The reaction Hf(hfac)2* + F* + Hhfac(g) → Hf(hfac)3* + HF(g) at a top Hf atom (originally bonded to 6 F) on HfF4(-111) (1.78 nm² cell) was studied in RPBE//r2SCAN+rVV10 (remark: not checked against measurements; a state may be metastable), where its ΔE of ligand uptake equals 2.36 eV. The reaction Zr(C2H5)* + F* + Zn(C2H5)2(g) → Zr(C2H5)2* + ZnF(C2H5)(g) at a top Zr atom (originally bonded to 6 F; already out on the surface, 6.4 Å from its lattice site) on fluorinated (-111) surface of monoclinic ZrO2 with 18.0 F atoms per nm² (for a reconstructed variant of the surface, lateral cell area 1.33 nm²) was studied in rev-vdW-DF2//r2SCAN+rVV10 (remark: not checked against measurements; includes a rearrangement of the surface; the surface has many rebuilt forms, and lower ones may exist; the surface is metastable, as it has a lower form), where its ΔE of ligand uptake equals 1.09 eV. Within r2SCAN+rVV10, the reaction Zr* + F* + HBr(g) → ZrBr* + HF(g) at the added Zr atom (originally bonded to 6 F) on (100) surface of β-ZrF4 with one ZrF4 unit added (1.54 nm² slab cell) (remark: not checked against measurements) is found to have a ΔE of ligand uptake of 0.27 eV. The reaction Sn(CH3COO)2* + F* + CH3COOH(g) → Sn(CH3COO)3* + HF(g) at a top Sn atom (originally bonded to 6 F) on (001) SnF4 surface (1.65 nm² slab cell) was studied in rev-vdW-DF2//r2SCAN+rVV10 (remark: not checked against measurements), where its ΔE of ligand uptake equals -0.04 eV. The reaction GaBr2* + F* + HBr(g) → GaBr3* + HF(g) at a top Ga atom (originally bonded to 6 F) on GaF3(01-12) (6-fold coordinated site) (2.01 nm² slab cell) was studied in ωB97M-V//r2SCAN+rVV10 (remark: not checked against measurements; a state may be metastable), where its ΔE of ligand uptake equals 0.71 eV. The reaction Al(CF3COO)2* + F* + CF3COOH(g) → Al(CF3COO)3* + HF(g) at a top Al atom (originally bonded to 3 O and 3 F) on fluorinated α-Al2O3 (0001) surface with an F coverage of 15.3 nm⁻² (1.37 nm² slab cell) was studied in r2SCAN+rVV10 (remark: not checked against measurements; a state may be metastable), where its ΔE of ligand uptake equals -0.44 eV. The reaction Mn(PF3)* + PF3(g) → Mn(PF3)2* at a top Mn atom (originally bonded to 5 Cl) on (10-14) MnCl2 surface (1.58 nm² slab cell) was studied in HSE06-D3(BJ)//r2SCAN+rVV10 (remark: not checked against measurements; a state may be metastable), where its ΔE of ligand uptake equals 0.39 eV. Within r2SCAN+rVV10, the reaction AlBr* + F* + SiBr4(g) → AlBr2* + SiFBr3(g) at a top Al atom (originally bonded to 6 F) on α-AlF3(01-12) at its sixfold site (1.92 nm² cell) (remark: not checked against measurements; a state may be metastable) is found to have a ΔE of ligand uptake of 0.35 eV. The reaction Ga* + Cl* + Htfac(g) → Ga(tfac)* + HCl(g) (tfac = trifluoroacetylacetonate) at a top Ga atom (originally bonded to 3 N and 2 Cl) on 3/4-ML Cl-covered GaN(0001) (ML = one Cl per top Ga) (1.05 nm² slab cell) was studied in HSE06-D3(BJ)//r2SCAN+rVV10 (remark: not checked against measurements; the polar slab has an unscreened field), where its ΔE of ligand uptake equals 0.16 eV. Within rev-vdW-DF2//r2SCAN+rVV10, the reaction YH* + F* + SiH4(g) → YH2* + SiH3F(g) at a top Y atom (originally bonded to 3 O and 3 F) on F-terminated bixbyite Y2O3(111) (3.1 F nm⁻²) (1.94 nm² slab cell) (remark: not checked against measurements) is found to have a ΔE of ligand uptake of 1.27 eV. The reaction Sc(OiPr)2* + F* + iPrOH(g) → Sc(OiPr)3* + HF(g) at a top Sc atom (originally bonded to 5 F) on ScF3(100) at its fivefold site (1.62 nm² cell) was studied in r2SCAN+rVV10 (remark: not checked against measurements; a state may be metastable; includes a rearrangement of the surface), where its ΔE of ligand uptake equals 0.74 eV. The reaction MgCl2(PEt3)* + PEt3(g) → MgCl2(PEt3)2* at a top Mg atom (originally bonded to 5 O) on (100)-oriented MgO with a clean surface (1.41 nm² slab cell) was studied in ωB97M-V//r2SCAN+rVV10 (remark: not checked against measurements; a state may be metastable; crowded by its periodic images), where its ΔE of ligand uptake equals -0.79 eV.